isolated Sn adatom on the bare InAs(110) surface
functional: transition-state theory on PBEsol with r2SCAN+rVV10's prefactor
remark: the same calculation in r2SCAN+rVV10 missed its lab check on barriers; the adatom is metastable, as it's lower once it enters or rearranges the surface
surface-diffusion hop rate per path, lowest-barrier direction, 25 °C: 3400 s⁻¹
surface-diffusion hop rate per path, lowest-barrier direction, 100 °C: 190000 s⁻¹
surface-diffusion hop rate per path, lowest-barrier direction, 250 °C: 1.9e+07 s⁻¹
surface-diffusion hop rate per path, lowest-barrier direction, 400 °C: 2.4e+08 s⁻¹